## CoMnP₂O₇ [P1]
r2SCAN+U and HSE06 results
static dielectric constant κ: 9.3